Computed values

r2SCAN+SOC predicts that CsRb2BiF6 (#146) ((0001)-plane biaxial strain: -1%) has an E_strain of 0.713 meV/atom and a mean in-plane stress (negative in compression) of -0.462 GPa. MS-PBEl gives YTeH (#187) ([0001] axis strained uniaxially by -2.4%) an E_strain of 4.777 meV/atom and a stress along the uniaxial loading direction (positive for tension) of -3.135 GPa.